DFT results

BaSnV2O8 (P-3)
functional: r2SCAN meta-GGA
highest polar longitudinal frequency: 980 cm-1

ordered Mg0.2Hg0.4Cd0.4Te (I-4m2)
functional: r2SCAN and r2SCAN+rVV10
highest polar longitudinal frequency: 280 cm-1

CeHf3O8 (P-1)
functional: r2SCAN meta-GGA
highest polar longitudinal frequency: 743 cm-1

BaAg2SnTe3S (P1)
functional: r2SCAN and r2SCAN+rVV10
highest polar longitudinal frequency: 339 cm-1

Cs2Mo3O9(TeO3) (P6_3)
functional: r2SCAN meta-GGA
highest polar longitudinal frequency: 947 cm-1

alluaudite-type Na3In2(PO4)3
functional: r2SCAN meta-GGA
highest polar longitudinal frequency: 1174 cm-1

LaBS3 (Pna2_1)
functional: r2SCAN meta-GGA
highest polar longitudinal frequency: 886 cm-1

RuAsO4 (I4_1md)
functional: PBEsol+U
highest polar longitudinal frequency: 813 cm-1

Ba2ZnSbN (P2_1/m)
functional: r2SCAN and r2SCAN+rVV10
highest polar longitudinal frequency: 614 cm-1

BiIn2Se4 (P4/nnc)
functional: r2SCAN and r2SCAN+rVV10
highest polar longitudinal frequency: 245 cm-1

Ag2MnTi2S6 (P-31m)
functional: r2SCAN+U and PBEsol+U
highest polar longitudinal frequency: 352 cm-1

Zr4O5N2 (I4cm)
functional: r2SCAN meta-GGA
highest polar longitudinal frequency: 749 cm-1

In3ZrF7 (P1)
functional: r2SCAN and r2SCAN+rVV10
highest polar longitudinal frequency: 566 cm-1

Na2ZnB6O11 (C2/c)
functional: r2SCAN meta-GGA
highest polar longitudinal frequency: 1545 cm-1

half-Heusler ZrRhSb
functional: r2SCAN meta-GGA
highest polar longitudinal frequency: 246 cm-1

schaurteite (Ca3Ge(SO4)2(OH)6·3H2O)
functional: r2SCAN meta-GGA
highest polar longitudinal frequency: 3623 cm-1